Simulation summary

With optB88-vdW//rev-vdW-DF2, we obtain for NH2 adsorbed on Ru(0001) precovered with 1.9 chd per nm² (1.59 nm² cell, chd: 1,3-cyclohexadiene) (remark: the same calculation in rev-vdW-DF2 missed its lab check on clean surfaces; the clean surface's cell may differ in width) a shift in adsorption energy vs. the clean surface (positive if weaker) of 0.06 eV.
With optB88-vdW//rev-vdW-DF2, we obtain for adsorbed H2 on Mo(110) with preadsorbed CO at 7.1 per nm² (supercell area of 1.12 nm²) (remark: the same calculation in rev-vdW-DF2 missed its lab check on clean surfaces; it may split as it lands) a shift in adsorption energy vs. the clean surface (positive if weaker) of 0.05 eV.